- regular Si-O bond near the interface of SiO2 on GaN(1-100), 1.3 Å into the amorphous SiO2 from interface 1, total charge 0, reaction: Si-O + HF → Si-F + H-O: hybrid DFT (HSE06) (remark: one path at one site in one model; an end point may not be fully relaxed; not checked against measurements) initial-state energy relative to the isolated neutral site and gas-phase HF 0.16 eV, TS energy referenced to the separated reactants, neutral site and gas-phase HF 1.85 eV, final-state energy on the reaction path, measured from the unreacted neutral site and isolated HF 1.12 eV